formula & case & theory & remark & result \\
\hline
amorphous SiO$_2$ film surface with an areal OH density of 4.1/nm² & reaction O-H* + Ru(tmm)(CO)3 → O-Ru(CO)3(tmm·H)* (Ru(tmm)(CO)3 = tricarbonyl(trimethylenemethane)ruthenium) at a full inhibitor layer of (dimethylamino)trimethylsilane (bound by SiMe3(NMe2) + H* → SiC3H9* + C2H7N; 2.8 per nm²), less one molecule per cell,, 1.45 nm² supercell, gas pressure 10 Pa & transition-state theory on optB88-vdW//r2SCAN+rVV10 & not checked against measurements; one patch of a glass that a learned potential made; the slab has a lower form; with estimated vibrations & Arrhenius activation energy of the reaction from the adsorbed state at 250 °C 1.57 eV; lg(k/s⁻¹) for the reaction starting from the adsorbed state, 250 °C -3.2; log10 k$_r$ (reverse reaction, k$_r$ in s⁻¹) at 250 °C 2.1; log10 of the forward turnover frequency in s⁻¹ at 250 °C, neglecting the reverse reaction -9.5 \\
amorphous Si$_2$N$_2$O surface model with NH$_2$, OH and NH groups at respective areal densities of 1.7, 3.4 and 3.4 nm⁻² & reaction O-H* + GeH4 → O-GeH3* + H2, 1.18 nm² supercell, gas pressure 10 Pa & transition-state theory on HSE06-D3(BJ)//r2SCAN+rVV10 & r2SCAN+rVV10 missed its lab check on sticking probabilities; its edge-sharing tetrahedra may be unusually reactive; one patch of a glass that a learned potential made; the slab has a lower form & Arrhenius activation energy of the reaction from the adsorbed state at 250 °C 1.60 eV; lg(k/s⁻¹) for the reaction starting from the adsorbed state, 250 °C -4.3; log10 k$_r$ (reverse reaction, k$_r$ in s⁻¹) at 250 °C -5.8; decadic logarithm of the reaction probability per incident molecule at 250 °C -16.2 \\
amorphous Al$_2$O$_3$ film surface with an areal OH density of 7.2/nm² & reaction O-H* + GaMe3 → O-GaMe2* + CH4 (GaMe3 = trimethylgallium) at a full inhibitor layer of aniline (bound by aniline + OH* → C6H6N* + H2O; 4.5 per nm²), 1.11 nm² supercell, gas pressure 10 Pa & transition-state theory on r2SCAN+rVV10 & not checked against measurements; one patch of a glass that a learned potential made; the slab has a lower form; with estimated vibrations & Arrhenius activation energy of the reaction from the adsorbed state at 250 °C 1.31 eV; log₁₀ of the Arrhenius prefactor for the surface reaction starting from the adsorbed state, in s⁻¹, at 250 °C 8.5; lg(k/s⁻¹) for the reaction starting from the adsorbed state, 250 °C -4.1; log10 k$_r$ (reverse reaction, k$_r$ in s⁻¹) at 250 °C 2.2; decadic logarithm of the reaction probability per incident molecule at 250 °C -17.2 \\
amorphous Ta$_2$O$_5$ film surface with an areal OH density of 4.7/nm² & reaction O-H* + MoO2Cl2 → O-MoO2Cl* + HCl at a full inhibitor layer of trimethoxy(propyl)silane (bound by Si(nPr)(OMe)3 + H* → SiC5H13O2* + CH4O; 1.6 per nm²), 1.27 nm² supercell, gas pressure 10 Pa & transition-state theory on r2SCAN+rVV10 & not checked against measurements; one patch of a glass that a learned potential made; the slab has a lower form; with estimated vibrations & Arrhenius activation energy of the reaction from the adsorbed state at 400 °C 0.67 eV; log₁₀ of the Arrhenius prefactor for the surface reaction starting from the adsorbed state, in s⁻¹, at 400 °C 13.2; lg(k/s⁻¹) for the reaction starting from the adsorbed state, 400 °C 8.2; log10 k$_r$ (reverse reaction, k$_r$ in s⁻¹) at 400 °C 10.6; decadic logarithm of the reaction probability per incident molecule at 400 °C -2.6 \\